Simulation summary

crystal  method  nearest surface Al distance from adsorbate C [Å]  nearest surface Cu distance from adsorbate C [Å]  nearest surface Al distance from adsorbate N [Å]  carbon–hydrogen bond length in the adsorbate [Å]  carbon–nitrogen bond length in the adsorbate [Å]
HCN adsorbate on Al/Cu-terminated θ-phase CuAl2(101)  rev-vdW-DF2  2.02  2.06  1.93  1.10  1.46